{"compound": "the gas-phase oxidative addition Pt(acac)2 + HCl → PtH(acac)2Cl", "system": "acac: acetylacetonate", "method": "PBE0-D3(BJ)//ωB97X-D3(BJ)", "remark": "the same calculation in ωB97M-V missed its lab check on activation energies; a far lower saddle may exist", "activation enthalpy at 298 K (from separated reactants, singlet path) [kJ/mol]": 265.9}
{"compound": "gas-phase reaction ZnF2 + H2S → ZnF(SH) + HF", "method": "CCSD(T)//PBE0-D3(BJ)", "remark": "not checked against measurements; the reactants first form a complex; the barrier from the reactants' complex may be much higher", "activation enthalpy at 298 K (one step, from separated reactants) [kJ/mol]": -15.5}
{"compound": "gas-phase reaction Pb(NEtMe)4 → Pb(NHMe)(NEtMe)3 + C2H4", "method": "r²SCAN-D4//PBE0-D3(BJ)", "remark": "not checked against measurements", "activation enthalpy at 298 K (one step) [kJ/mol]": 208.6}
{"compound": "In(CH₂)(CH₃)₂ + H₂ abstraction channel of the gas-phase H + In(CH₃)₃ reaction", "method": "ωB97M-V//ωB97X-D3(BJ)", "remark": "this method missed its lab check on activation energies", "activation enthalpy at 298 K (from separated reactants, doublet path) [kJ/mol]": 32.5}
{"compound": "gas-phase reaction S(OEt)2 → SH(OEt) + MeCHO", "method": "ωB97M(2)//PBE0-D3(BJ)", "remark": "not checked against measurements", "activation enthalpy at 298 K (one step) [kJ/mol]": 220.7}
{"compound": "gas-phase reaction Sc(tBu)3 → ScH(tBu)2 + Me2C=CH2", "method": "PBE0-D3(BJ)", "remark": "not checked against measurements; the saddle lies below the separated products", "activation enthalpy at 298 K (one step) [kJ/mol]": 71.6, "activation entropy at 298 K and 1 bar (one step) [J/(mol K)]": -2}
{"compound": "the gas-phase oxidative addition Rh(C2H4)2(acac) + HCl → RhH(C2H4)2(acac)Cl", "system": "acac: acetylacetonate", "method": "PBE0-D3(BJ)//ωB97X-D3(BJ)", "remark": "the same calculation in ωB97M-V missed its lab check on activation energies", "activation enthalpy at 298 K (from separated reactants, singlet path) [kJ/mol]": 53.8}
{"compound": "the gas-phase reaction BiH2(CF3) → BiH + CHF3", "method": "CCSD(T)//PBE0-D3(BJ)", "remark": "not checked against measurements; the products need a change of spin", "activation enthalpy at 298 K (one step) [kJ/mol]": 163.4}
{"compound": "ZrCl₄ + Si₂H₆ → Zr(SiH₃)Cl₃ + SiH₃Cl (silylation, gas phase)", "method": "ωB97M-V//ωB97X-D3(BJ)", "remark": "not checked against measurements", "activation enthalpy at 298 K (from separated reactants, singlet path) [kJ/mol]": 145.3}
{"compound": "InF₃ + SiH₄ → In(SiH₃)F₂ + HF (silylation, gas phase)", "method": "CCSD(T)//ωB97X-D3(BJ)", "remark": "not checked against measurements; its basis overbinds saddles with such heavy atoms, so the barrier is probably too low", "activation enthalpy at 298 K (from separated reactants, singlet path) [kJ/mol]": 87.7}
{"compound": "gas-phase reaction of Zn(C₂H₅)₂ with CH₃CH(CH₃)OH to form Zn(CH₃CH(CH₃)O)(C₂H₅) by proton transfer and C₂H₆ elimination", "method": "PBE0-D3(BJ)//ωB97X-D3(BJ)", "remark": "the same calculation in ωB97M-V missed its lab check on activation energies", "activation enthalpy at 298 K (from separated reactants, singlet path) [kJ/mol]": 49.2}
{"compound": "gas-phase reaction MoO2Br2 + Si(NH2)(OSiH3)3 → MoO2(NHSi(OSiH3)3)Br + HBr", "system": "second reactant: a molecular model of an amino group on oxide; surface modeled: silicon oxynitride", "method": "PBE0-D3(BJ)//ωB97X-D3(BJ)", "remark": "not checked against measurements; another of the model's groups binds in the highest saddle, which may lie too low", "activation enthalpy at 298 K (from separated reactants, singlet path) [kJ/mol]": 31.4}